{"formula": "Cd3S2Se", "sg": "P3m1", "case": "(11-20) surface, 8.5 Å film", "xc": "PBE", "ionization potential [eV]": 5.9}
{"formula": "ScFeCl6", "case": "2D sheet", "xc": "MACE-MPA-0 (machine-learned potential)", "enthalpy of formation [eV per atom]": -1.5}